amorphous InGaZnO4 of low density (5.53 g/cm³), In atom (bonded to 4 O; 3.16 Å from the defect) at an O vacancy (charge +2; the missing O was bonded to 1 In, 1 Ga and 1 Zn; nearest metals Zn at 2.4 Å, In at 2.5 Å, Ga at 2.7 Å, Zn at 3.0 Å and In at 3.2 Å) / DFT (r2SCAN) (remark: such values missed their lab check, which had only other elements; a learned potential made the glass) / quadrupole coupling C_Q of ¹¹⁵In 278 MHz / field-gradient asymmetry η 0.28